First-principles data

[harmonic transition-state theory on rev-vdW-DF2] Rh(hfac)(CO)2(ads) → Rh(CF3C(O)CC(CF3)O)(CO)2(ads) + H(ads) on Rh(211) bearing 4.5 Si atoms per square nanometre, 1.78 nm² cell, hfac: hexafluoroacetylacetonate (remark: this method missed its lab check on clean surfaces' barriers; may be too fast, as any rise to the separated fragments isn't counted): log10 of the forward rate constant in s⁻¹ (200 °C) = 5.3, log10 of the forward rate constant in s⁻¹ (300 °C) = 6.7, log10 of the forward rate constant in s⁻¹ (400 °C) = 7.6, log10 of the reaction probability per collision from the gas (300 °C) = 0.0